Simulation summary

## monoclinic ZrO2 in P21/c, Sc on Zr's site next to Sc on Zr's site, charge 0, atom: O with 1 O at 1.48 Å and 2 Sc at 2.10 to 2.26 Å, 2.1 Å from the defect
PBEsol ΔSCF on r2SCAN geometries results
remark: such values missed their lab check
core-level O 1s binding-energy shift (relative to the same site in the perfect crystal): 2.13 eV
core-level O 1s binding-energy shift (relative to the mean over O's sites in the perfect crystal): 1.90 eV